DFT results

* RuO2 (space group Pa-3), W substituting for Ru, 1 in 8: SG4 DOS near E$_F$ (about ±0.4 eV) 0.592 states/eV per atom
* MoWTa$_2$S$_8$ (space group P3m1, trigonal), yttrium-for-tantalum substitution (site 1 of 2), 1 in 6: HSE06 hybrid DFT DOS near E$_F$ (about ±0.4 eV) 0.238 states/eV per atom
* Bi$_4$Y$_5$Te (space group I4/m, tetragonal): HSE06 hybrid DFT (remark: doubtful) DOS near E$_F$ (about ±0.4 eV) 0.250 states/eV per atom
* Pt$_2$Er Laves phase: OFR2 (remark: not the ground state) DOS near E$_F$ (about ±0.4 eV) 1.808 states/eV per atom, DOS spin polarization near E$_F$ -67.43 %, largest single-site spin moment (m$_{max}$) 2.603 μB
* Au$_2$SrGe$_2$ (space group Cmme, orthorhombic): HSEsol DOS near E$_F$ (about ±0.4 eV) 0.340 states/eV per atom
* AlRe$_8$TiZr$_2$ (space group P3m1, trigonal): OFR2 DOS near E$_F$ (about ±0.4 eV) 0.787 states/eV per atom
* Sn$_2$Cu$_4$Sc$_3$ (space group P31m, trigonal), neutral antisite tin on the scandium sublattice, 27-atom cell: r2SCAN meta-GGA DOS near E$_F$ (about ±0.4 eV) 0.502 states/eV per atom
* Co3Ni3Si4 (space group Pmm2), neutral Ni vacancy (next to 2 Co, 3 Ni and 6 Si), 30-atom cell: r2SCAN meta-GGA DOS near E$_F$ (about ±0.4 eV) 0.558 states/eV per atom, DOS spin polarization near E$_F$ -16.47 %, cell spin magnetic moment 7.807 μB, largest single-site spin moment (m$_{max}$) 1.345 μB
* PdCo$_2$FeN (space group P2/m, monoclinic), arsenic-for-nitrogen substitution, 1 in 6: r2SCAN meta-GGA DOS near E$_F$ (about ±0.4 eV) 0.661 states/eV per atom, DOS spin polarization near E$_F$ -56.48 %, cell spin magnetic moment 37.35 μB, largest single-site spin moment (m$_{max}$) 3.108 μB
* Pd$_4$Ge (space group Cmmm, orthorhombic), neutral missing palladium atom (next to 2 Ge and 9 Pd), 30-atom cell: r²SCAN+SOC DOS near E$_F$ (about ±0.4 eV) 0.440 states/eV per atom
* Pt$_3$Ta$_2$S$_2$Se$_8$ (space group P-1, triclinic): r²SCAN+rVV10 DOS near E$_F$ (about ±0.4 eV) 0.285 states/eV per atom
* Al$_3$Co$_2$ (space group I4/mmm, tetragonal), zinc-for-cobalt substitution, 1 in 10: DFT-LDA DOS near E$_F$ (about ±0.4 eV) 0.456 states/eV per atom, DOS spin polarization near E$_F$ -9.16 %, cell spin magnetic moment 3.918 μB, largest single-site spin moment (m$_{max}$) 0.607 μB
* Ga$_3$AgPt$_4$Ca$_2$ (space group P-4m2, tetragonal): r²SCAN-L DOS near E$_F$ (about ±0.4 eV) 0.363 states/eV per atom
* Ti$_2$ZrHfSi$_8$ (space group Pmm2, orthorhombic), neutral antisite zirconium on the hafnium sublattice, 48-atom cell: r²SCAN-L DOS near E$_F$ (about ±0.4 eV) 0.279 states/eV per atom
* Cu$_3$MnTe$_4$ (space group P-43m, cubic): AM05 DOS near E$_F$ (about ±0.4 eV) 0.555 states/eV per atom, DOS spin polarization near E$_F$ 29.27 %, largest single-site spin moment (m$_{max}$) 2.824 μB
* Ta$_2$HfSi$_2$ (space group P4/mbm, tetragonal): mBEEF DOS near E$_F$ (about ±0.4 eV) 0.271 states/eV per atom